When monoclinic Ba<sub>2</sub>Mg<sub>2</sub>PBiO (space group Cm, No. 8) is calculated with r²SCAN (remark: doubtful), the m<sub>h</sub>* (harmonic average over directions) is 0.355 mₑ. We ran PBEsol+D3(BJ) on cinnabar (HgS) (space group P3<sub>2</sub>21, No. 154) (under 2 GPa) and found that its m<sub>h</sub>* (harmonic average over directions) is 1.052 mₑ. When monoclinic CaGe<sub>4</sub>O<sub>9</sub> (space group C2, No. 5) (+1% biaxial strain parallel to (010)) is calculated with WC (remark: doubtful), the m<sub>h</sub>* (harmonic average over directions) is 6.055 mₑ. When tetragonal Al<sub>7</sub>PSb<sub>6</sub> (space group I-4m2, No. 119) is calculated with N12, the m<sub>h</sub>* (harmonic average over directions) is 0.202 mₑ. We ran LDA on ZnIn2SnO6 (space group R3) and found that its m<sub>h</sub>* (harmonic average over directions) is 1.922 mₑ. When monoclinic C<sub>22</sub>H<sub>14</sub>N<sub>2</sub>O<sub>2</sub>S (space group C2/c, No. 15) ((100)-plane biaxial strain: +1.6%, cell clamped out of plane) is calculated with r2SCAN+D3(BJ) (remark: doubtful), the m<sub>h</sub>* (harmonic average over directions) is 7.314 mₑ. When cubic InP (space group F-43m, No. 216) (shear strain of +2.25% between the [001] and [110] directions) is calculated with optB86b-vdW, the m<sub>h</sub>* (harmonic average over directions) is 0.096 mₑ, the energy relative to the unstrained structure is 1.685 meV/atom and the τ is 0.925 GPa. As measured, unstrained InP (F-43m) has a hole mass of 0.4 m_e (averaged). We ran PBEsol on orthorhombic RaAg<sub>2</sub>SiS<sub>4</sub> (space group I222, No. 23) (shear strain of +1.2% between the [010] and [001] directions) and found that its m<sub>h</sub>* (harmonic average over directions) is 0.417 mₑ, its energy relative to the unstrained structure is 0.130 meV/atom and its τ is 0.138 GPa. When tetragonal LiMgBN<sub>2</sub> (space group I-4m2, No. 119) is calculated with AM05+U, the m<sub>h</sub>* (harmonic average over directions) is 1.180 mₑ, the G<sub>Hill</sub> is 25.10 GPa, the Young's modulus (Voigt–Reuss–Hill average) is 68.35 GPa, the elastic modulus C<sub>11</sub> is 116.0 GPa and the elastic modulus C<sub>12</sub> is 51.42 GPa. We ran r2SCAN+rVV10 on triclinic C<sub>4</sub>H<sub>5</sub>BrClN<sub>3</sub> (space group P-1, No. 2) (+3% biaxial strain parallel to (001)) (remark: doubtful) and found that its m<sub>h</sub>* (harmonic average over directions) is 1.902 mₑ. When tetragonal BAl<sub>4</sub>As<sub>4</sub>Sb (space group I-4m2, No. 119) is calculated with SCAN, the m<sub>h</sub>* (harmonic average over directions) is 0.368 mₑ. When monoclinic Ba<sub>2</sub>Sb<sub>2</sub>O<sub>7</sub> (space group C2/m, No. 12) (constrained to the Ba<sub>2</sub>As<sub>2</sub>O<sub>7</sub> lattice) is calculated with PBEsol, the m<sub>h</sub>* (harmonic average over directions) is 1.408 mₑ. We ran PBEsol on tetragonal RbMgAuTe<sub>2</sub> (space group I-4m2, No. 119) (remark: doubtful) and found that its m<sub>h</sub>* (harmonic average over directions) is 0.780 mₑ. When rhombohedral Mg<sub>3</sub>Sn<sub>2</sub>S<sub>3</sub>Te<sub>2</sub> (space group R3m, No. 160) is calculated with PBEsol, the m<sub>h</sub>* (harmonic average over directions) is 0.399 mₑ. We ran rev-vdW-DF2 on rhombohedral BaBi<sub>2</sub>O<sub>4</sub> (space group R-3m, No. 166) and found that its m<sub>h</sub>* (harmonic average over directions) is 1.162 mₑ, its G<sub>Hill</sub> is 9.91 GPa, its Young's modulus (Voigt–Reuss–Hill average) is 28.11 GPa, its elastic modulus C<sub>11</sub> is 106.3 GPa and its elastic modulus C<sub>12</sub> is 89.98 GPa. We ran PBEsol on trigonal Y<sub>2</sub>STeH<sub>2</sub> (space group P-3m1, No. 164) and found that its m<sub>h</sub>* (harmonic average over directions) is 0.359 mₑ.